Within r2SCAN, Nb3Mo4 [R3m] is found to have a ρ(300 K) of 6.2 μΩ·cm.

HfTaCN [Pmma] (keeping the HfZrCN lattice) was studied in r2SCAN, where its ρ(300 K) equals 52.2 μΩ·cm.

Within PBEsol, TiTaW2Si2 [Fmm2] is found to have a ρ(300 K) of 45.0 μΩ·cm.

NbTi2InB [P4/mmm] was studied in r2SCAN, where its ρ(300 K) equals 83.3 μΩ·cm.

Ti2VAlC2 [P3m1] was studied in PBEsol (remark: doubtful), where its ρ(300 K) equals 37.8 μΩ·cm.

Y2Si3 [Fdd2] (keeping the Sc2Si3 lattice) was studied in PBEsol, where its ρ(300 K) equals 30.9 μΩ·cm.

Within r2SCAN, YCoGa5 [P4/mmm] is found to have a ρ(300 K) of 14.4 μΩ·cm.

Within r2SCAN, SrMgCu2 [R3m] (keeping the SrMgZn2 lattice) is found to have a ρ(300 K) of 13.9 μΩ·cm.

Within PBEsol, Pd4AuCuSn2 [Amm2] is found to have a ρ(300 K) of 14.6 μΩ·cm.

Within r2SCAN, Mo6IrAl [Pm-3] is found to have a ρ(300 K) of 86.1 μΩ·cm.

Within PBEsol, MgZrPdGa [F-43m] (remark: doubtful: two programs disagree under PBEsol) is found to have a ρ(300 K) of 30.6 μΩ·cm.

ZrHfAg [P4/nmm] was studied in r2SCAN, where its ρ(300 K) equals 56.6 μΩ·cm.

Within PBEsol, Ru3Rh2Ag [P3m1] is found to have a ρ(300 K) of 15.2 μΩ·cm.

CoNi3Si8 [Pm-3m] (uniaxially strained by -2.25% along [110]) was studied in PBEsol, where its ρ(300 K) equals 8.5 μΩ·cm.

Within r2SCAN, V4SiC2P [P-6m2] is found to have a ρ(300 K) of 31.0 μΩ·cm.

VWIrPt [Pmmm] was studied in PBEsol, where its ρ(300 K) equals 10.7 μΩ·cm.

Within PBEsol, AgTaWMo [Pmmm] is found to have a ρ(300 K) of 26.7 μΩ·cm.

TiAg2 [Cmcm] (keeping the TiCu2 lattice) was studied in PBEsol (remark: doubtful), where its ρ(300 K) equals 25.5 μΩ·cm.

Mg5Ag [R32] (keeping the Mg5In lattice) was studied in r2SCAN, where its ρ(300 K) equals 6.9 μΩ·cm.

Within PBEsol, Ti4SiSn [C2/m] (keeping the Ti4AlSn lattice) is found to have a ρ(300 K) of 50.6 μΩ·cm.

W2Nb2Ge3Si5 [P4mm] was studied in PBEsol, where its ρ(300 K) equals 16.8 μΩ·cm.

TaNb2MoCo2 [Fmm2] was studied in r2SCAN, where its ρ(300 K) equals 63.7 μΩ·cm.

Within r2SCAN, L12 HfPt3 [Pm-3m] is found to have a ρ(300 K) of 7.4 μΩ·cm.

Sr2Ag [I4/mmm] (keeping the Ba2Ag lattice) was studied in PBEsol, where its ρ(300 K) equals 26.5 μΩ·cm.